Simulation summary

| compound | system | theory | remark | result |
|---|---|---|---|---|
| RhCl(PF3)2(ads) → RhCl(PF3)(ads) + PF3(ads) on Rh(211) | - | harmonic transition-state theory on optB88-vdW//rev-vdW-DF2 | the same calculation in rev-vdW-DF2 missed its lab check on barriers; it probably has a faster way to split; no saddle, as the path falls straight to the products | log10 of the reverse rate constant in s⁻¹ at 300 °C, per site at unit coverages 6.0; log10 of the reaction probability per gas-surface collision at 300 °C 0.0 |
| the reaction Al(CH3)* → Al* + CH3* on Al-terminated Al3Ta(110) precovered with 17.2 Al per nm² | 1.4 nm² cell | harmonic transition-state theory on optB88-vdW//rev-vdW-DF2 | the same calculation in rev-vdW-DF2 missed its lab check on clean surfaces' barriers; the surface itself rearranges; the saddle has no imaginary mode on a rigid slab | log10 of the reverse rate constant in s⁻¹ at 300 °C, per site at unit coverages 9.3 |
| the reaction CH2C* → CHC* + H* on Al/Cu-terminated θ-CuAl2(101) | - | harmonic transition-state theory on r2SCAN+rVV10//rev-vdW-DF2 | the same calculation in rev-vdW-DF2 missed its lab check on barriers | log10 of the reverse rate constant in s⁻¹ at 300 °C, per site at unit coverages 3.8 |
| reaction MoCp2* → Mo(cyclo[CCHCHCHCH])(Cp)* + H* on Si-terminated hexagonal MoSi2(10-11) | - | harmonic transition-state theory on r2SCAN+rVV10//rev-vdW-DF2 | the same calculation in rev-vdW-DF2 missed its lab check on barriers; a lower path, on which other bonds change too, may exist; a much lower path may exist | log10 of the reverse rate constant in s⁻¹ at 300 °C, per site at unit coverages -4.2 |
| Si3H8* → SiH3SiH2* + SiH3* on Si-terminated Mo5Si3(110) | - | harmonic transition-state theory on rev-vdW-DF2 | this method missed its lab check on barriers; it probably has a faster way to split; only an estimate, as no saddle converged; a reactant or product has no intact minimum | log10 of the reverse rate constant in s⁻¹ at 300 °C, per site at unit coverages -2.2 |
| loss of one O atom from adsorbed CO2 to the Ru(10-15) surface, leaving CO* and O*, at an oxygen precoverage of 8.9 atoms per nm² | periodic surface cell of 1.35 square nanometres | harmonic transition-state theory on RPBE//rev-vdW-DF2 | the layer rearranges into a higher form than its reference, and a lower one may exist; the barrier may be too high, as the path starts above the reactants' lowest state; the search may have missed a lower arrangement of the layer | log10 of the reverse rate constant in s⁻¹ at 300 °C, per site at unit coverages 5.7 |
| the reaction SiH3CH3* → SiH2CH3* + H* on Si-terminated PtSi(011) (axes b < a < c) precovered with 7.6 F per nm² | 1.58 nm² cell | harmonic transition-state theory on optB88-vdW//rev-vdW-DF2 | the same calculation in rev-vdW-DF2 missed its lab check on clean surfaces' barriers; the surface itself rearranges; the layer rearranges into a lower form than its reference; an adsorbed state may be short-lived; the layer has a lower arrangement that the search missed; the saddle has no imaginary mode on a rigid slab; counts from the reactant's rearranged layer; the top may be too high, as its layer is in a higher form than the reactant's; may include a further rebuilding of the surface | log10 of the reverse rate constant in s⁻¹ at 300 °C, per site at unit coverages 6.5 |
| elementary step HI_ad → H_ad + I_ad on the Ir(111) surface in the presence of 2.9 coadsorbed CH2CHCH2 per nm² | periodic surface cell of 1.03 square nanometres | harmonic transition-state theory on rev-vdW-DF2 | this method missed its lab check on clean surfaces' barriers; no saddle, as the path falls straight to the products | log10 of the reverse rate constant in s⁻¹ at 300 °C, per site at unit coverages -0.5 |